Calculated properties

Within r2SCAN meta-GGA, an O atom (bonded to 4 In; 3.64 Å from the defect) at an O vacancy holding two H (charge 0; as two H on metals; the missing O was bonded to 2 Ga; nearest metals Ga at 1.7 Å, Ga at 1.9 Å, Ga at 2.6 Å, In at 3.4 Å and In at 3.5 Å) in amorphous In-Ga oxide (In:Ga = 1:2) (remark: not checked against measurements; a learned potential made the glass; includes a lasting rearrangement of the glass; with the core hole its sign may differ) is found to have an initial-state O 1s binding energy relative to the average for oxygen in the defect-free film of 0.18 eV and an initial-state contribution to the O 1s binding energy shift, referenced to the same atom with no defect present of 0.08 eV.

Within r2SCAN meta-GGA, an O atom (neighbours Ga at 1.93 Å (which has 5 O), In at 2.12 Å (6 O), In at 2.27 Å (5 O), Zn at 2.31 Å (4 O); 2.5 Å from the defect) at an O vacancy with one H 2.8 Å away (charge -1; as H on metal; the missing O was bonded to 3 In; the metals nearest to the vacant site are In at 1.9 Å, In at 2.0 Å, In at 2.5 Å, In at 3.1 Å and In at 3.2 Å) in amorphous mixed oxide of indium, gallium and zinc in the atomic proportions 4:2:3 (remark: not checked against measurements; a learned potential made the glass; metals trap two of the electrons, and in HSE06 such forms are almost never as stable as charge +1; without the cell's charged background, about 0.2 eV higher per unit of positive charge; with the core hole its sign may differ) is found to have an initial-state O 1s binding energy relative to the average for oxygen in the defect-free film of -0.17 eV and an initial-state contribution to the O 1s binding energy shift, referenced to the same atom with no defect present of -0.74 eV.

An O atom (bonded to 2 In and 2 Zn; 3.38 Å from the defect) at an O vacancy holding two H (charge 0; as two H on metals; the missing O was bonded to 3 In and 1 Zn; nearest metals In at 2.0 Å, Zn at 2.1 Å, In at 2.2 Å, In at 2.3 Å and Zn at 3.6 Å) in amorphous In-Ga-Zn oxide (In:Ga:Zn = 2:1:2) was studied in r2SCAN meta-GGA (remark: not checked against measurements; a learned potential made the glass; with the core hole its sign may differ), where its initial-state O 1s binding energy relative to the average for oxygen in the defect-free film equals 0.06 eV and its initial-state contribution to the O 1s binding energy shift, referenced to the same atom with no defect present equals -0.17 eV.

An O atom (bonded to 2 In and 1 Ga; to 2 In, 1 Ga and 1 Zn without the defect; 2.20 Å from the defect) at interstitial H (charge +1; as a hydroxyl; nearest metals Zn at 2.4 Å, Ga at 2.7 Å, Zn at 2.8 Å, Ga at 2.8 Å and Zn at 2.9 Å) in amorphous InGaZnO4 of low density (5.53 g/cm³) was studied in r2SCAN meta-GGA (remark: not checked against measurements; a learned potential made the glass; without the cell's charged background, about 0.2 eV higher per unit of positive charge; with the core hole its sign may differ), where its initial-state O 1s binding energy relative to the average for oxygen in the defect-free film equals -0.19 eV and its initial-state contribution to the O 1s binding energy shift, referenced to the same atom with no defect present equals 0.04 eV.

An O atom (bonded to 1 In, 1 Ga and 1 Zn; 2.46 Å from the defect) at an O vacancy (charge +2; the missing O was bonded to 1 In, 2 Ga and 1 Zn; nearest metals In at 2.3 Å, Ga at 2.3 Å, Ga at 2.4 Å, Zn at 2.9 Å and Ga at 3.0 Å) in amorphous mixed oxide of indium, gallium and zinc in the atomic proportions 3:2:1 was studied in r2SCAN meta-GGA (remark: not checked against measurements; a learned potential made the glass; without the cell's charged background, about 0.2 eV higher per unit of positive charge; with the core hole its sign may differ), where its initial-state O 1s binding energy relative to the average for oxygen in the defect-free film equals 0.03 eV and its initial-state contribution to the O 1s binding energy shift, referenced to the same atom with no defect present equals 0.21 eV.

An O atom (bonded to 3 Ga; 2.90 Å from the defect) at an O vacancy (charge 0; the missing O was bonded to 3 Ga; nearest metals Ga at 1.5 Å, Ga at 1.7 Å, Ga at 2.5 Å, Ga at 3.3 Å and Ga at 3.5 Å) in amorphous mixed oxide of indium, gallium and zinc in the atomic proportions 1:4:1 was studied in r2SCAN meta-GGA (remark: not checked against measurements; a learned potential made the glass; with the core hole its sign may differ), where its initial-state O 1s binding energy relative to the average for oxygen in the defect-free film equals 0.14 eV and its initial-state contribution to the O 1s binding energy shift, referenced to the same atom with no defect present equals 0.06 eV.

Within r2SCAN meta-GGA, an O atom (bonded to 4 Zn; 2.65 Å from the defect) at an O vacancy holding two H (charge 0; as two H on metals; the missing O was bonded to 4 Zn; nearest metals Zn at 1.9 Å, Zn at 1.9 Å, Zn at 2.3 Å, Zn at 2.4 Å and Zn at 3.1 Å) in amorphous InZnO_x (In/Zn = 1/5) (remark: not checked against measurements; a learned potential made the glass; with the core hole its sign may differ) is found to have an initial-state O 1s binding energy relative to the average for oxygen in the defect-free film of 0.26 eV and an initial-state contribution to the O 1s binding energy shift, referenced to the same atom with no defect present of 0.19 eV.

Within r2SCAN meta-GGA, an O atom (bonded to 1 Ga and 2 Zn; 3.07 Å from the defect) at an O vacancy (charge 0; the missing O was bonded to 2 Ga and 1 Zn; nearest metals Ga at 1.5 Å, Ga at 1.6 Å, Zn at 1.6 Å, Zn at 3.7 Å and Ga at 3.8 Å) in amorphous GaZnO_x (Ga/Zn = 2/1) (remark: not checked against measurements; a learned potential made the glass; with the core hole its sign may differ) is found to have an initial-state O 1s binding energy relative to the average for oxygen in the defect-free film of -0.27 eV and an initial-state contribution to the O 1s binding energy shift, referenced to the same atom with no defect present of -0.13 eV.